Simulation summary

Within DFT (PBEsol), Mo_Ge in Ni₂Ge in No. 194 (1 in every 12 substituted) is found to have a DOS within ~0.4 eV of E_F of 0.616 states/eV per atom. BaAgSi (100) in No. 71 (4.5 Å slab) was studied in DFT (PBEsol), where its work function φ equals 3.13 eV. Within TM, RuFeIr3 in C2/m is found to have a DOS within ~0.2 eV of E_F of 0.953 states/eV per atom, a spin polarisation of the electronic states near the Fermi level of 6.72 % and a largest on-site spin moment of 2.402 Bohr magnetons. Within DFT (r2SCAN), Co substituting for Ni in YbNiSb in F-43m (1 in 8) (remark: 4f moments left out) is found to have a DOS within ~0.4 eV of E_F of 0.871 states/eV per atom, a spin polarisation of the electronic states near the Fermi level of -12.33 %, a total spin moment m_s of the cell of 3.228 Bohr magnetons and a largest on-site spin moment of 1.867 Bohr magnetons. Be₇FeCu₈ in No. 65 (pair in the middle configuration) was studied in PBEsol+DMFT, where its largest local d moment surviving at long times in the paramagnet equals 1.782 Bohr magnetons and its maximum equal-time d-shell moment equals 2.233 Bohr magnetons. ScAuIn (10-10) in No. 189 (11.0 Å slab) was studied in hybrid DFT (HSE06) (remark: doubtful: it includes the strain energy of another functional's geometry), where its γ_surf equals 1.45 J/m2. Within DFT (PBEsol), CrBO₄ in No. 82 is found to have a Voigt–Reuss–Hill shear modulus of 27.84 GPa, a Young's modulus (Voigt–Reuss–Hill average) of 63.41 GPa, an elastic tensor component C11 of 71.20 GPa, an elastic tensor component C12 of -20.42 GPa, an elastic tensor component C13 of 21.82 GPa and an elastic tensor component C33 of 110.9 GPa. Within DFT (PBEsol), V_Pu× (4-fold site) in Pu₃Al in No. 99 (32-atom simulation cell) is found to have an average outward displacement of the defect's nearest neighbors of -0.146 angstrom and a largest atomic shift in the host crystal of 0.146 angstrom. The (110) surface of Y5RhPd4 in P4/mmm (7.3 Å film) was studied in DFT (r2SCAN), where its γ_surf equals 1.16 J/m2. Within DFT (PBEsol), La₃LuTe₂SeS in No. 6 is found to have a V/N of 27.6 Å^3/atom. The (010) surface of Na5InO4 in Pmmn (11.4 Å film) was studied in DFT (LDA), where its electron affinity equals 2.56 eV. The (001) surface of NiPS in P21/c (10.9 Å film) was studied in MACE-MPA-0 (machine-learned potential), where its γ_surf equals 0.45 J/m2. TiNi₃Al₄ (100) in No. 139 (5.8 Å slab) was studied in SevenNet-0 (machine-learned potential), where its γ_surf equals 1.40 J/m2. A neutral Mg vacancy (8-fold site) in MgCuAs in Pnma (48-atom cell) was studied in MS0, where its theoretical highest occupied to lowest unoccupied eigenvalue gap equals 0.000 eV. Within DFT (LDA), Cd_Pd (13-fold site) in Pd₆Al₅ in No. 12 (1 in every 18 substituted) (remark: doubtful: it includes the strain energy of another functional's geometry) is found to have a substitution energy E_sub of 0.83 eV. Within hybrid DFT (HSE06), SrHOI (11-20) in No. 186 (8.4 Å slab) is found to have a film thickness t from the outermost nuclear positions of 7.547 angstrom and a minimum interatomic distance of 0.960 angstrom. Cd_Al in Zr₆AlC₄ in No. 11 (1 in every 4 substituted) was studied in r2SCAN+SOC (remark: doubtful: it includes the strain energy of another functional's geometry), where its substitution energy E_sub equals 0.95 eV. BaIrGa₂ (10-10) in No. 194 (7.4 Å slab) was studied in vdW-DF-cx, where its DOS within ~0.2 eV of E_F equals 0.969 states/eV per atom. Within hybrid DFT (HSE06), Hf_Yb in YbPdTl in No. 157 (1 in every 9 substituted) (remark: doubtful) is found to have a DOS within ~0.4 eV of E_F of 0.445 states/eV per atom. Within HSE12s, the (001) surface of BaMgAg in Pnma (17.9 Å film) (remark: doubtful: it includes the strain energy of another functional's geometry) is found to have a γ_surf of 0.51 J/m2. LaAuSi in No. 187 was studied in WC, where its theoretical band gap E_g equals 0.00 eV. In₃Se (11-20) in No. 166 (5.9 Å slab) was studied in hybrid DFT (HSE06), where its DOS within ~0.2 eV of E_F equals 0.213 states/eV per atom. Within hybrid DFT (HSE06), the (110) surface of PdAuIn2 in Fm-3m (11.7 Å film) (remark: doubtful) is found to have a DOS within ~0.2 eV of E_F of 0.260 states/eV per atom. Within BEEF-vdW, Ti_Zr (7-fold site) in Zr₅Te₄ in No. 87 (1 in every 15 substituted) (remark: doubtful: it includes the strain energy of another functional's geometry) is found to have a substitution energy E_sub of 0.47 eV. Within DFT (PBEsol), a neutral Al interstitial in Ga3Al3As4Sb2 in Pmm2 (24-atom cell, from the pure elements) is found to have a ΔE_f of 2.25 eV. CoNi₅Cu₄ in No. 123 was studied in EAM (force field) (remark: without LO-TO splitting), where its highest optical phonon frequency at Γ equals 307 cm^-1. ScCuGe in No. 189 was studied in HISS, where its theoretical band gap E_g equals 0.00 eV. V_Sc× (13-fold site) in Sc₃Rh₂Ag in No. 123 (24-atom simulation cell) was studied in DFT (PBEsol), where its DOS within ~0.4 eV of E_F equals 0.588 states/eV per atom. Ga2Al2N3P in R3m was studied in DFT (r2SCAN), where its DOS within ~0.4 eV of E_F equals 0.078 states/eV per atom. SrSeO₃ (100) in No. 11 (4.2 Å slab) was studied in DFT (r2SCAN), where its theoretical band gap E_g equals 4.43 eV. Within r2SCAN+SOC, V_Bi× in Pd₆ZnBi in No. 123 (32-atom supercell, elemental reference states) (remark: doubtful: it includes the strain energy of another functional's geometry) is found to have a ΔE_f of 2.49 eV. Ag2SbAlTe4 in I-4 was studied in DFT (PBEsol), where its theoretical largest gap near E_F equals 0.639 eV and its theoretical highest occupied to lowest unoccupied eigenvalue gap equals 0.639 eV.